r²SCAN run on Y8CN3S4 (R-3m) finished: formation energy from the elements = -2.0 eV atom⁻¹
r2SCAN+U run on Cs3Cu2F7 (I4/mmm) finished: formation energy from the elements = -2.4 eV atom⁻¹
r²SCAN run on Na3U2HfN6 (C2/m) finished: formation energy from the elements = -1.3 eV atom⁻¹
r²SCAN run on La2CoIr4As3 (P-4m2) finished: formation energy from the elements = -0.8 eV atom⁻¹
r²SCAN run on ScHfPt4Si2 (Amm2) finished: formation energy from the elements = -1.2 eV atom⁻¹
r²SCAN run on LaMn6GaGe5 (Amm2) finished: formation energy from the elements = -0.3 eV atom⁻¹
r²SCAN run on Ca2Zn7Al (P-4m2) finished: formation energy from the elements = -0.3 eV atom⁻¹
r2SCAN+rVV10 run on LuSbI6 (C2) finished: formation energy from the elements = -0.9 eV atom⁻¹
r2SCAN+rVV10 run on CaY2Te3 (P-3m1) finished: formation energy from the elements = -1.7 eV atom⁻¹
r²SCAN run on KNa2ZnF6 (P2_1/c) finished: formation energy from the elements = -2.6 eV atom⁻¹
r²SCAN run on MgZr5P6 (C2/m) finished: formation energy from the elements = -1.4 eV atom⁻¹
r²SCAN run on Na6CrP4 (P6_3mc) finished: formation energy from the elements = -0.5 eV atom⁻¹
r²SCAN run on Sr6Ir2In (Immm) finished: formation energy from the elements = -0.3 eV atom⁻¹
r2SCAN+rVV10 run on Cs2Cu2CdBr6 (C2/m) finished: formation energy from the elements = -1.2 eV atom⁻¹
r2SCAN+rVV10 run on C2H10N2O6P2Zn2 (P2_1/c) finished: formation energy from the elements = -1.0 eV atom⁻¹
r²SCAN run on Ca4PtAg2 (R-3m) finished: formation energy from the elements = -0.4 eV atom⁻¹
r2SCAN+U+rVV10 run on MnInCl3 (C2/m) finished: formation energy from the elements = -1.3 eV atom⁻¹
r²SCAN run on CsAg3Ca4F12 (Im-3) finished: formation energy from the elements = -3.1 eV atom⁻¹
r²SCAN run on Ca2BiIrO6 (P2_1/c) finished: formation energy from the elements = -1.9 eV atom⁻¹
r²SCAN run on Ba2PtZn (Amm2) finished: formation energy from the elements = -0.6 eV atom⁻¹
r2SCAN+rVV10 run on La4ZrN4 (R-3m) finished: formation energy from the elements = -1.5 eV atom⁻¹
r2SCAN+rVV10 run on Na2AgPbCl8 (P-1) finished: formation energy from the elements = -1.2 eV atom⁻¹
r²SCAN run on α-magnesium silver antimonide finished: formation energy from the elements = -0.3 eV atom⁻¹
r²SCAN run on KAm2NbO6 (C2/m) finished: formation energy from the elements = -3.0 eV atom⁻¹
r²SCAN run on RaSiO2(OH)2 (P21/c) finished: formation energy from the elements = -2.4 eV atom⁻¹
r²SCAN run on CaPt5B2 (Immm) finished: formation energy from the elements = -0.6 eV atom⁻¹
r2SCAN+U+rVV10 run on RbCuAuCl6 (P1) finished: formation energy from the elements = -0.9 eV atom⁻¹
r²SCAN run on Mg2NiGa (P6_3/mmc) finished: formation energy from the elements = -0.3 eV atom⁻¹
r²SCAN run on LiBiMo2O8 (I-4) finished: formation energy from the elements = -2.0 eV atom⁻¹
r²SCAN run on MnPd2Au2 (C2/m) finished: formation energy from the elements = -0.3 eV atom⁻¹
r2SCAN+rVV10 run on C14H12CdN8S2 (C2/c) finished: formation energy from the elements = 0.0 eV atom⁻¹
r²SCAN run on LiAcCu2Sb2 (P-3m1) finished: formation energy from the elements = -0.7 eV atom⁻¹